formula  system  method  remark  ΔEB(O 1s, initial state) with respect to the pristine-film O average [eV]  initial-state contribution to the O 1s binding energy shift, referenced to the same atom with no defect present [eV]
low-density amorphous structure of InGaZnO₄ at 4.75 grams per cubic centimetre  O atom (bonded to 1 In, 1 Ga and 1 Zn; 3.34 Å from the defect) at interstitial H (charge -1; as a hydroxyl; nearest metals In at 2.7 Å, In at 2.8 Å, In at 2.8 Å, Ga at 2.8 Å and Ga at 2.9 Å)  DFT (r2SCAN)  not checked against measurements; a learned potential made the glass; it may ionize in a larger cell; metals trap two of the electrons, and in HSE06 such forms are almost never as stable as charge +1; includes a lasting rearrangement of the glass; without the cell's charged background, about 0.2 eV higher per unit of positive charge; with the core hole its sign may differ  -0.47  -0.54